DFT results

Compound	Symmetry	System	Functional	Remark	Result
tetragonal VAl<sub>3</sub>	#139	D022 structure, in tension along [100], other stresses relaxed	r2SCAN	not checked against measurements; run without spin, though a magnetic state lies lower at the highest stress; approximate; only a few wavevectors were tested	σ<sub>true</sub> at first loss of stability (by phonon softening) 21.4 GPa; tensile engineering strain at first instability 13.6 %
cubic ZrN	#225	under a constant hydrostatic tension of 2 GPa, in tension along [100], other stresses relaxed, stress and strain counted from the hydrostatic state	r2SCAN	not checked against measurements; approximate; only a few wavevectors were tested	σ<sub>true</sub> at first loss of stability (by phonon softening) 27.0 GPa; tensile engineering strain at first instability 9.5 %
cubic CoAl	#221	in uniaxial strain normal to (100), lateral lattice held	r2SCAN	not checked against measurements; run without spin, though a magnetic state lies lower at the highest stress; approximate; only a few wavevectors were tested	σ<sub>true</sub> at first loss of stability (by phonon softening) 35.6 GPa; tensile engineering strain at first instability 29.0 %
cubic BaF<sub>2</sub>	#225	fluorite-type structure, in tension along [110], other stresses relaxed	r2SCAN	not checked against measurements; approximate; only a few wavevectors were tested	σ<sub>true</sub> at first loss of stability (by phonon softening) 7.94 GPa; tensile engineering strain at first instability 15.3 %
cubic NiSi<sub>2</sub>	#225	fluorite-type structure, in tension along [110], other stresses relaxed	r2SCAN	not checked against measurements; approximate; only a few wavevectors were tested	σ<sub>true</sub> at first loss of stability (by phonon softening) 19.8 GPa; tensile engineering strain at first instability 16.1 %
hexagonal TiB<sub>2</sub>	#191	AlB2-type structure, in tension along [2-1-10], other stresses relaxed	r2SCAN	not checked against measurements; approximate; only a few wavevectors were tested	Cauchy stress at the first lattice instability (elastic type) 68.9 GPa; tensile engineering strain at first instability 17.7 %
cubic Ag	#225	in shear on (001) along [110], other stresses relaxed	r2SCAN	not checked against measurements; approximate; only a few wavevectors were tested	Cauchy stress at the first lattice instability (elastic type) 4.10 GPa; engineering shear strain at which the crystal first becomes unstable 12.7 %
cubic PtAl<sub>2</sub>	#225	fluorite-type structure, in shear on (110) along [1-10], other stresses relaxed	r2SCAN	not checked against measurements; approximate; only a few wavevectors were tested	Cauchy stress at the first lattice instability (elastic type) 4.48 GPa; engineering shear strain at which the crystal first becomes unstable 12.1 %
cubic Al<sub>3</sub>Sc	#221	L12 structure, in shear on (001) along [100], other stresses relaxed	r2SCAN	not checked against measurements; approximate; only a few wavevectors were tested	σ<sub>true</sub> at first loss of stability (by phonon softening) 10.7 GPa; engineering shear strain at which the crystal first becomes unstable 23.4 %